Simulation summary

compound	symmetry	functional	onset of direct absorption at 1 per μm [eV]	calculated onset above band gap [eV]	onset of direct absorption at 10 per μm [eV]	direct absorption at 589 nm [per μm]	efficiency of an ideal solar cell 0.5 μm thick by direct absorption [%]
NaBS2O8	P2/c, #13	r²SCAN shifted to the HSE06 gap	9.04	0.80	9.88	0.00	0.0
C14H26CoO6	P-1, #2	r²SCAN+rVV10 shifted to the HSE06 gap	4.53	0.68	4.57	0.00	0.0
NiNpCl6	P-31m	r²SCAN+U+rVV10 shifted to the HSE06 gap	3.72	0.33	4.45	0.00	0.4
C18H14O	P21, #4	r²SCAN+rVV10 shifted to the HSE06 gap	3.54	0.23	3.54	0.00	1.0
C4H6CoO6	P21/c, #14	r²SCAN+U+rVV10 shifted to the HSE06 gap	5.82	1.06	6.03	0.00	0.0
KCaSbCl6	P312, #149	r²SCAN shifted to the HSE06 gap + SOC	4.05	0.00	4.15	0.00	0.0
Cs2K2TiO4	I-42m	r²SCAN+rVV10 shifted to the HSE06 gap	5.06	0.79	5.77	0.00	0.0
olivine Mn2GeO4	-	r²SCAN+U shifted to the HSE06 gap	3.45	0.56	5.26	0.00	1.8
Ba7Sr5W4N16	P21, #4	r²SCAN shifted to the HSE06 gap	3.32	0.10	3.66	0.00	2.1
CsYCdF6	Imma, #74	r²SCAN shifted to the HSE06 gap	7.59	1.22	8.07	0.00	0.0
AcGaTiO5	C2/c, #15	r²SCAN shifted to the HSE06 gap	4.66	0.18	4.91	0.00	0.0
CsKCu2I4	I222	r²SCAN+rVV10 shifted to the HSE06 gap	3.82	0.10	3.89	0.00	0.2